First-principles data

PbCl2-type BaF2 / HSE06 / computed band gap Eg 9.12 eV; vs measured: BaF2 (Fm-3m): band gap 10.6 eV
LuB (space group Fm-3m), no spin / r²SCAN / atomic volume 17.0 Å3/atom
RbAgBr3 (space group I4/mmm) / HSEsol / net spin moment 0.00 μ_B/atom
TlPrHgTe3 (space group R3m) / r²SCAN+rVV10 / ρ_calc 7.17 g/cc
NiPd2 (space group I4/mcm) / PBE / net spin moment 0.44 μ_B/atom
NaSr2LaTe4 (space group P2/m) / r²SCAN / atomic volume 36.1 Å3/atom
LaMgCo4 (space group F-43m), transition: Curie / PBE force theorem / θCW (magnetic force theorem) 819 K / magnon bandwidth W (force theorem) 458 meV / force-theorem spin wave stiffness coefficient 371 meV Å²
CrThI4Br2 (space group Immm) / r²SCAN+U / net spin moment 0.00 μ_B/atom